DFT results

acid hydrolysis of the Si–N bond in the SiCN cluster model Si(NH2)3-N(CH3)SiH3 by aqueous H3O⁺, 3 further explicit waters, etchant at 1 mol/L, associative path by r2SCAN-D4/SMD//B3LYP-D4 (remark: this method missed its lab check; the change with temperature is unreliable; probably overstates the barrier, as another protonated group would leave first; ωB97M-V's Si-N barriers are far below those from measured etch rates) → log10 of the Eyring rate constant per bond (s⁻¹) at 80 °C and 1 M etchant 3.6, log10 of the Eyring rate constant per bond (s⁻¹) at 160 °C and 1 M etchant 5.1
Si–Ge bond cleavage in SiH(SiH3)2-GeH3 (a cluster model of SiGe) by HF2⁻ in aqueous solution, 3 further explicit waters, etchant at 1 mol/L, associative path by PBE0-D3(BJ)/SMD//B3LYP-D4 (remark: this method missed its lab check; the change with temperature is unreliable; a lower path may exist; ωB97M-V's barriers for Ge and SiGe are far above those from measured etch rates) → log10 of the Eyring rate constant per bond (s⁻¹) at 80 °C and 1 M etchant -6.5
the aqueous cleavage of the Si-O bond of Si(OH)3-OSi(OH)3 (a cluster model of SiO2) by HF2⁻, 4 further explicit waters, etchant at 1 mol/L, associative path by ωB97M-V/C-PCM//B3LYP-D4 (remark: this method missed its lab check; the change with temperature is unreliable) → log10 of the Eyring rate constant per bond (s⁻¹) at 80 °C and 1 M etchant 6.2
Ge-H bond cleavage in Ge(SiH3)(OH)2-H (a cluster model of SiGe) by F⁻ in aqueous solution, 3 further explicit waters, etchant at 1 mol/L, associative path by LC-ωPBE-D3(BJ)/SMD//B3LYP-D4 (remark: this method missed its lab check; the change with temperature is unreliable; ωB97M-V's barriers for Ge and SiGe are far above those from measured etch rates) → log10 of the Eyring rate constant per bond (s⁻¹) at 80 °C and 1 M etchant -10.2
the aqueous cleavage of the Al-O bond of [AlF2(H2O)3-OH2]⁺ by water, 3 further explicit waters, in pure water, water exchange by DLPNO-CCSD(T)/CBS//B3LYP-D4 plus ωB97M-V/SMD solvation (remark: this method missed its lab check; the change with temperature is unreliable; ωB97M-V's barriers on metals are below measured ones) → log10 of the pseudo-first-order Eyring rate constant per bond in s⁻¹ at 80 °C in pure water 6.8, log10 of the pseudo-first-order Eyring rate constant per bond in s⁻¹ at 160 °C in pure water 6.3
the aqueous oxidation of the Si-H bond of Si(OSiH3)3-H (a cluster model of silicon's native oxide) by H2O2, 3 further explicit waters, etchant at 1 mol/L, multistep oxidation by PBE0-D3(BJ)/SMD//B3LYP-D4 (remark: this method missed its lab check; the change with temperature is unreliable) → log10 of the Eyring rate constant per bond (s⁻¹) at 80 °C and 1 M etchant -4.4
Ge–O scission by HF(aq) + H3O⁺(aq) in the Ge(OH)2F-OSiH3 cluster representing the oxide of SiGe, 3 further explicit waters, etchant at 1 mol/L, its parts already together, associative path by ωB97M-V/C-PCM//B3LYP-D4 (remark: this method missed its lab check; the change with temperature is unreliable) → log10 of the Eyring rate constant per bond (s⁻¹) at 80 °C and 1 M preassociated etchant 4.7
the aqueous cleavage of the B-O bond of B(OH)2-OPO(OH)2 (a cluster model of borophosphosilicate glass) by F⁻, 3 further explicit waters, etchant at 1 mol/L, associative path by LC-ωPBE-D3(BJ)/SMD//B3LYP-D4 (remark: this method missed its lab check; the change with temperature is unreliable) → log10 of the Eyring rate constant per bond (s⁻¹) at 80 °C and 1 M etchant 7.2
Si–N bond cleavage in Si(OH)3-NHBH2 (a cluster model of SiBN) by HF together with H3O⁺ in aqueous solution, 3 further explicit waters, etchant at 1 mol/L, its parts already together, associative path by ωB97M-V/C-PCM//B3LYP-D4 (remark: this method missed its lab check; the change with temperature is unreliable; ωB97M-V's Si-N barriers are far below those from measured etch rates) → log10 of the Eyring rate constant per bond (s⁻¹) at 80 °C and 1 M preassociated etchant 0.6
aqueous Si-O scission with H2SO4 as the etching species (Si(OSiH3)2(OH)-OSiH3 cluster for SiO2), 3 further explicit waters, etchant at 1 mol/L, its parts already together, associative path by PBE0-D3(BJ)/SMD//B3LYP-D4 (remark: this method missed its lab check; the change with temperature is unreliable) → log10 of the Eyring rate constant per bond (s⁻¹) at 80 °C and 1 M preassociated etchant 0.5, log10 of the Eyring rate constant per bond (s⁻¹) at 160 °C and 1 M preassociated etchant 0.8
Ge-Ge bond breaking by HF in aqueous germanium etching (cluster model GeH(GeH3)2-GeH3), 3 further explicit waters, etchant at 1 mol/L, direct path with no adduct by PBE0-D3(BJ)/SMD//B3LYP-D4 (remark: this method missed its lab check; the change with temperature is unreliable; ωB97M-V's barriers for Ge and SiGe are far above those from measured etch rates) → log10 of the Eyring rate constant per bond (s⁻¹) at 80 °C and 1 M etchant -13.7
aqueous cleavage of the Al-N bond of Al(OH)2(H2O)-NHAl(OH)2(H2O) (a cluster model of AlN) by H2O2 (keeping its O-O bond), 3 further explicit waters, etchant at 1 mol/L, a path on which the metal first binds the new group by r2SCAN-D4/SMD//B3LYP-D4 (remark: this method missed its lab check; the change with temperature is unreliable; the metal has fewer neighbors than in many solids, so may react far more easily than its film; the metal may hold too few waters; ωB97M-V's barriers on metals are below measured ones; forms with a further bridge, which can be much lower, were left out) → log10 of the Eyring rate constant per bond (s⁻¹) at 80 °C and 1 M etchant 4.3
the aqueous cleavage of the Si-O bond of SiH2(OSiH3)-OSiH3 (a cluster model of hydrogen silsesquioxane) by OH⁻, 3 further explicit waters, etchant at 1 mol/L, associative path by LC-ωPBE-D3(BJ)/SMD//B3LYP-D4 (remark: this method missed its lab check; the change with temperature is unreliable) → log10 of the Eyring rate constant per bond (s⁻¹) at 80 °C and 1 M etchant 4.8
Ge–Si bond oxidation by aqueous HO2⁻ in the Ge(OSiH3)(SiH3)2-SiH3 cluster model of native-oxide-covered SiGe, 3 further explicit waters, etchant at 1 mol/L, multistep oxidation by ωB97M-V/C-PCM//B3LYP-D4 (remark: this method missed its lab check; the change with temperature is unreliable; ωB97M-V's barriers for Ge and SiGe are far above those from measured etch rates) → log10 of the Eyring rate constant per bond (s⁻¹) at 80 °C and 1 M etchant 7.5
the aqueous cleavage of the Ge-Ge bond of GeH2(GeH3)-GeH3 (a cluster model of germanium) by HF with acetic acid, 3 further explicit waters, etchant at 1 mol/L, its parts already together, direct path with no adduct by LC-ωPBE-D3(BJ)/SMD//B3LYP-D4 (remark: this method missed its lab check; the change with temperature is unreliable; ωB97M-V's barriers for Ge and SiGe are far above those from measured etch rates) → log10 of the Eyring rate constant per bond (s⁻¹) at 80 °C and 1 M preassociated etchant -13.1
acid hydrolysis of the B–F bond in [B(OH)F2–F]⁻ by H3O⁺ in aqueous solution, 3 further explicit waters, etchant at 1 mol/L, dissociative path by PBE0-D3(BJ)/SMD//B3LYP-D4 (remark: this method missed its lab check; the change with temperature is unreliable; rough, as its top isn't a saddle) → log10 of the Eyring rate constant per bond (s⁻¹) at 80 °C and 1 M etchant 1.0, log10 of the Eyring rate constant per bond (s⁻¹) at 160 °C and 1 M etchant 1.6
Si–N bond cleavage in SiH2(NH2)–NHSiH3 (cluster model of H-rich nitride or polysilazane) by HF with H3O⁺ in aqueous solution, 3 further explicit waters, etchant at 1 mol/L, its parts already together, associative path by LC-ωPBE-D3(BJ)/SMD//B3LYP-D4 (remark: this method missed its lab check; the change with temperature is unreliable; probably overstates the barrier, as another protonated group would leave first; ωB97M-V's Si-N barriers are far below those from measured etch rates) → log10 of the Eyring rate constant per bond (s⁻¹) at 80 °C and 1 M preassociated etchant 9.7
aqueous cleavage of the Si-O bond of Si(OH)-O at a corner of the cage Si4O6, whose other corners bear H (a cluster model of SiO2) by acid hydrolysis with H3O⁺, 3 further explicit waters, etchant at 1 mol/L, associative path by ωB97M-V/C-PCM//B3LYP-D4 (remark: this method missed its lab check; the change with temperature is unreliable; probably too high, as the hydronium must stay beside the bond) → log10 of the Eyring rate constant per bond (s⁻¹) at 80 °C and 1 M etchant 0.2, log10 of the Eyring rate constant per bond (s⁻¹) at 160 °C and 1 M etchant 0.7
aqueous W-O scission with HF as the etching species (WO2(OH)-OWO2OH cluster for WO3), 3 further explicit waters, etchant at 1 mol/L, a path on which the metal first binds the new group by DLPNO-CCSD(T)/CBS//B3LYP-D4 plus ωB97M-V/SMD solvation (remark: this method missed its lab check; the change with temperature is unreliable; the metal has fewer neighbors than in many solids, so may react far more easily than its film; the metal may hold too few waters; ωB97M-V's barriers on metals are below measured ones; forms with a further bridge, which can be much lower, were left out) → log10 of the Eyring rate constant per bond (s⁻¹) at 80 °C and 1 M etchant 4.0
Al(OH)2(H2O)–NHAl(OH)2(H2O) + H2O (aqueous Al–N cleavage assisted by NH3, AlN cluster model), 3 further explicit waters, etchant at 1 mol/L, hydrolysis by ωB97M-V/C-PCM//B3LYP-D4 (remark: this method missed its lab check; the change with temperature is unreliable; the metal has fewer neighbors than in many solids, so may react far more easily than its film; the metal may hold too few waters; ωB97M-V's barriers on metals are below measured ones; forms with a further bridge, which can be much lower, were left out) → log10 of the Eyring rate constant per bond (s⁻¹) at 80 °C and 1 M etchant 6.3
H2PO4⁻-assisted reaction SiF3-OSiH3 + H2O (aq, Si-O cleavage, SiO2 cluster model), 3 further explicit waters, etchant at 1 mol/L, associative path by r2SCAN-D4/SMD//B3LYP-D4 (remark: this method missed its lab check; the change with temperature is unreliable) → log10 of the Eyring rate constant per bond (s⁻¹) at 80 °C and 1 M etchant 5.8, log10 of the Eyring rate constant per bond (s⁻¹) at 160 °C and 1 M etchant 6.6
Si-Si bond breaking by a pair of HF molecules in water for silicon modeled as a Si(SiH3)(OH)2-SiH3 cluster, 3 further explicit waters, etchant at 1 mol/L, its parts already together, associative path by r2SCAN-D4/SMD//B3LYP-D4 (remark: this method missed its lab check; the change with temperature is unreliable) → log10 of the Eyring rate constant per bond (s⁻¹) at 80 °C and 1 M preassociated etchant 0.7
aqueous Zr-O scission with HF as the etching species (ZrF3-OZr(OH)3 cluster for ZrO2), 3 further explicit waters, etchant at 1 mol/L, a path on which the metal first binds the new group by LC-ωPBE-D3(BJ)/SMD//B3LYP-D4 (remark: this method missed its lab check; the change with temperature is unreliable; another path, with a much lower barrier, may be taken instead; the metal has fewer neighbors than in many solids, so may react far more easily than its film; the metal may hold too few waters; ωB97M-V's barriers on metals are below measured ones; forms with a further bridge, which can be much lower, were left out) → log10 of the Eyring rate constant per bond (s⁻¹) at 80 °C and 1 M etchant 4.4
aqueous cleavage of the Ge-Ge bond of Ge(GeH3)(OH)2-GeH3 (a cluster model of germanium) by water (helped by ethylenediamine), 3 further explicit waters, etchant at 1 mol/L, associative path by PBE0-D3(BJ)/SMD//B3LYP-D4 (remark: this method missed its lab check; the change with temperature is unreliable; ωB97M-V's barriers for Ge and SiGe are far above those from measured etch rates) → log10 of the Eyring rate constant per bond (s⁻¹) at 80 °C and 1 M etchant -1.2
hydrolysis of the Ga–Sb bond in the GaSb cluster model GaCl2(H2O)-SbH2 by H2O in aqueous solution, 3 further explicit waters, in pure water, hydrolysis by ωB97M-V/C-PCM//B3LYP-D4 (remark: this method missed its lab check; the change with temperature is unreliable; the metal has fewer neighbors than in many solids, so may react far more easily than its film; the metal may hold too few waters; ωB97M-V's barriers on metals are below measured ones) → log10 of the pseudo-first-order Eyring rate constant per bond in s⁻¹ at 80 °C in pure water -3.5, log10 of the pseudo-first-order Eyring rate constant per bond in s⁻¹ at 160 °C in pure water -2.1
the aqueous oxidation of the Si-Si bond of Si(OH)F2-SiH3 (a cluster model of silicon) by peracetic acid, 3 further explicit waters, etchant at 1 mol/L, multistep oxidation by ωB97M-V/C-PCM//B3LYP-D4 (remark: this method missed its lab check; the change with temperature is unreliable) → log10 of the Eyring rate constant per bond (s⁻¹) at 80 °C and 1 M etchant 1.2
Si–O bond cleavage in Si(OH)3-OZr(OH)3 (zirconium silicate cluster model) by OH⁻ in aqueous solution, 3 further explicit waters, etchant at 1 mol/L, associative path by LC-ωPBE-D3(BJ)/SMD//B3LYP-D4 (remark: this method missed its lab check; the change with temperature is unreliable; the metal has fewer neighbors than in many solids, so may react far more easily than its film; the metal may hold too few waters; forms with a further bridge, which can be much lower, were left out) → log10 of the Eyring rate constant per bond (s⁻¹) at 80 °C and 1 M etchant 1.4
cleavage of the Si-N bond in Si(OH)3-NHSiH3 (a Si3N4 model cluster) by aqueous F⁻, 3 further explicit waters, etchant at 1 mol/L, associative path by PBE0-D3(BJ)/SMD//B3LYP-D4 (remark: this method missed its lab check; the change with temperature is unreliable; ωB97M-V's Si-N barriers are far below those from measured etch rates) → log10 of the Eyring rate constant per bond (s⁻¹) at 80 °C and 1 M etchant 2.0
aqueous Si-O scission with HF as the etching species (Si(OSiH3)F2-OSiH3 cluster for SiO2), 4 further explicit waters, etchant at 1 mol/L, associative path by r2SCAN-D4/SMD//B3LYP-D4 (remark: this method missed its lab check; the change with temperature is unreliable) → log10 of the Eyring rate constant per bond (s⁻¹) at 80 °C and 1 M etchant 5.7
reaction in which the OH⁻ anion, accompanied by the N(CH3)4⁺ cation, splits the Si–O bond of Si(OSiH3)2(CH3)–OSiH3 (a cluster model of a low-permittivity organosilicate) in water, 3 further explicit waters, etchant at 1 mol/L, its parts already together, associative path by LC-ωPBE-D3(BJ)/SMD//B3LYP-D4 (remark: this method missed its lab check; the change with temperature is unreliable) → log10 of the Eyring rate constant per bond (s⁻¹) at 80 °C and 1 M preassociated etchant 2.4
aqueous cleavage of the Si-O bond of Si(OSiH3)F2-OSiH3 (a cluster model of SiO2) by water (helped by NH4⁺), 3 further explicit waters, etchant at 1 mol/L, associative path by ωB97M-V/C-PCM//B3LYP-D4 (remark: this method missed its lab check; the change with temperature is unreliable) → log10 of the Eyring rate constant per bond (s⁻¹) at 80 °C and 1 M etchant 2.0
the aqueous cleavage of the Si-N bond of Si(NH2)2(OH)-N(SiH3)2 (a cluster model of silicon nitride) by HF with H3O⁺, 3 further explicit waters, etchant at 1 mol/L, its parts already together, associative path by ωB97M-V/C-PCM//B3LYP-D4 (remark: this method missed its lab check; the change with temperature is unreliable; probably overstates the barrier, as another protonated group would leave first; ωB97M-V's Si-N barriers are far below those from measured etch rates) → log10 of the Eyring rate constant per bond (s⁻¹) at 80 °C and 1 M preassociated etchant 5.3